r2SCAN meta-GGA predicts that Pd2Sn3Sr2 (space group No. 12) has a real part of the dielectric function at 633 nm of -2.0 and an ε″(633 nm) of 16.
r2SCAN+rVV10 gives C32H26O2 (space group No. 2) an effective mass of electrons of 5.70 m_e.
r2SCAN+rVV10 gives Ag2BaSeSiTe3 (space group No. 8) an E above hull of 38 meV/atom, a cohesive energy Ec of 3.63 eV/atom, a density ρ of 5.82 g/cm^3 and a formation energy per atom including spin-orbit coupling of -0.671 eV/atom.
r2SCAN meta-GGA predicts that CuNbPd6 (space group No. 123) has an avg. Bader vol. (Nb) of 12.4 Å3, an avg. Bader vol. (Pd) of 15.6 Å3 and an avg. Bader vol. (Cu) of 11.7 Å3.
r2SCAN+rVV10 shifted to the HSE06 gap gives C16H14CdN6 (space group No. 14) a lowest photon energy with direct absorption coefficient α_dir ≥ 1 μm⁻¹ of 2.92 eV, a calculated absorption onset energy minus bandgap of 0.02 eV, a lowest photon energy with direct absorption coefficient α_dir ≥ 10 μm⁻¹ of 4.63 eV, a direct-transition absorption coefficient α(589 nm) of 0.00 per μm and a theoretical maximum power conversion efficiency of a 0.5 μm thick solar cell from direct absorption of 3.8 %.
r2SCAN meta-GGA predicts that ErPd2Si2 (space group No. 139) has an avg. Bader vol. (Er) of 15.5 Å3, an avg. Bader vol. (Pd) of 18.6 Å3 and an avg. Bader vol. (Si) of 15.4 Å3.
r2SCAN+rVV10 gives Cs3S6Tb2U (space group No. 12) a Tb–S nearest-neighbor distance of 2.78 Å, a U–S nearest-neighbor distance of 2.83 Å and a Cs–S nearest-neighbor distance of 3.45 Å.
r2SCAN+rVV10 shifted to the HSE06 gap gives C2H6O6Sr (space group No. 19) a long-wavelength index of refraction of 1.54, an ε∞ of 2.36, an optical constant n at 589 nm of 1.55, a long-wavelength refractive-index anisotropy of 0.063, a 589 nm birefringence of 0.068 and a constringence of 65.
r2SCAN meta-GGA predicts that HfAu4Al2 (space group R-3m) has a hafnium 5d density of states at the Fermi energy per eV per hafnium atom of 1.31, a gold 5d density of states at the Fermi energy per eV per gold atom of 0.13 and an aluminum 3p density of states at the Fermi energy per eV per aluminum atom of 0.45.
r2SCAN meta-GGA gives RbInCr2O8 (space group C2/m) an E_form of -1.9 eV/atom.
r2SCAN meta-GGA predicts that F7LaRb3 (space group No. 8) has a La–F nearest-neighbor distance of 2.31 Å and a Rb–F nearest-neighbor distance of 2.77 Å.
r2SCAN+rVV10 predicts that Ac2K3LaS6 (space group No. 12) has a splitting of the top two valence bands of 0.00 eV.
r2SCAN meta-GGA predicts that MgNiRhSc (space group No. 99) has a plasma energy of 3.33 eV, an rms electron group velocity at EF of 4.80 ×10⁵ m/s, a resistivity–mean free path product (ρλ) of 23.2 ×10⁻¹⁶ Ω m², an ωp,min of 2.65 eV, a Drude plasma energy (maximum over directions) of 4.38 eV and a resistivity × MFP along the best axis of 13.7 ×10⁻¹⁶ Ω m².
r2SCAN meta-GGA gives TiV3W4 (space group Pmmm) an absorptive part of the interband relative permittivity at 3 eV of 20 and an absorptive part of the interband relative permittivity at 5 eV of 21.
r2SCAN meta-GGA predicts that K4O12PbU3 (space group No. 229) has an elastic constant C11 of 222 GPa, an elastic constant C12 of 45.8 GPa and an elastic constant C44 of 26.7 GPa.
r2SCAN meta-GGA predicts that C2Nb2Ta (space group No. 166) has an absorptive part of the interband relative permittivity at 0.5 eV of 57, an absorptive part of the interband relative permittivity at 0.75 eV of 41, an absorptive part of the interband relative permittivity at 1 eV of 33, an absorptive part of the interband relative permittivity at 1.25 eV of 29, an absorptive part of the interband relative permittivity at 1.5 eV of 27 and an absorptive part of the interband relative permittivity at 2 eV of 20.
r2SCAN+U gives monoclinic MnMoO6Sr2 a principal component of the electric field gradient at the strontium site of -3.84 ×10²¹ V/m², a strontium electric field gradient (EFG) asymmetry parameter of 0.70, a modulus of the strontium nuclear quadrupole coupling e²Qq/h of 28.3 MHz, a highest Sr NQR frequency of 4.53 MHz, a principal component of the electric field gradient at the manganese site of 0.45 ×10²¹ V/m² and a manganese electric field gradient (EFG) asymmetry parameter of 0.34.
r2SCAN+rVV10 predicts that K2NaInAs2 (space group Ibam) has a principal component of the electric field gradient at the potassium site of -1.13 ×10²¹ V/m², a potassium electric field gradient (EFG) asymmetry parameter of 0.14, a modulus of the potassium nuclear quadrupole coupling e²Qq/h of 1.64 MHz, a highest K NQR frequency of 0.824 MHz, a principal component of the electric field gradient at the sodium site of 0.71 ×10²¹ V/m² and a sodium electric field gradient (EFG) asymmetry parameter of 0.14.
r2SCAN meta-GGA gives Gd2Ru2Ir3B4 (space group Fmmm) a plasma energy of 2.97 eV, an rms electron group velocity at EF of 3.09 ×10⁵ m/s, a resistivity–mean free path product (ρλ) of 19.9 ×10⁻¹⁶ Ω m², an ωp,min of 2.82 eV, a Drude plasma energy (maximum over directions) of 3.21 eV and a resistivity × MFP along the best axis of 19.5 ×10⁻¹⁶ Ω m².
r2SCAN meta-GGA gives the 237Np Mössbauer spectrum of KSr2NpO5 (space group Immm) an isomer shift (IS) at the Np site relative to NpAl2 of -39 mm/s.
r2SCAN meta-GGA gives CuFe3Sc2 (space group No. 194) a Fe–Fe nearest-neighbor distance of 2.43 Å, a Fe–Cu nearest-neighbor distance of 2.54 Å and a Sc–Cu nearest-neighbor distance of 2.91 Å.
HSE06 hybrid DFT gives AgIrS2 (space group No. 13) a calculated direct band gap of 1.76 eV, a calculated band gap with SOC of 1.64 eV and a calculated smallest direct gap including spin–orbit coupling (SOC) of 1.77 eV.
r2SCAN+U+rVV10 shifted to the HSE06 gap predicts that TlMgVCl6 (space group C2/c) has a calculated absorption onset energy minus bandgap of 0.24 eV, a lowest photon energy with direct absorption coefficient α_dir ≥ 10 μm⁻¹ of 4.55 eV, a direct-transition absorption coefficient α(589 nm) of 0.00 per μm and a theoretical maximum power conversion efficiency of a 0.5 μm thick solar cell from direct absorption of 5.2 %.
r2SCAN meta-GGA gives GaNi6Ta (space group No. 123) an electronic density of states N(EF) with SO coupling of 0.16 per eV per atom.